DFT results

## C6H8N2O4 (P2_1/c, no. 14)
r2SCAN+rVV10 results
average electron effective mass: 6.40 mₑ

## RhPd2Al3 (P4/mmm, no. 123)
r2SCAN results
ωp: 6.23 eV
Fermi-surface rms average of vF: 8.72 ×10⁵ m/s
ρλ: 11.9 ×10⁻¹⁶ Ω m²
lowest free-carrier plasma energy: 6.20 eV
largest intraband plasma frequency: 6.24 eV
resistivity × MFP along the best axis: 11.3 ×10⁻¹⁶ Ω m²

## FrFe2Cl8 (C2/m)
r2SCAN+U+rVV10 results
Fe 3d electron count per atom (filled states): 5.8
normalized first moment of the occupied Fe 3d projected density of states about EF: -5.19 eV
Cl 3p electron count per atom (filled states): 5.5
normalized first moment of the occupied Cl 3p projected density of states about EF: -1.45 eV

## CsCoBr3 (C2/m)
r2SCAN+U+rVV10 shifted to the HSE06 gap results
static index of refraction (electronic only): 1.78
optical permittivity ε_opt: 3.16
refractive index at 589 nm: 1.82
long-wavelength refractive-index anisotropy: 0.071
birefringence value (Δn) at λ = 589 nm: 0.083
Abbe number (νd): 28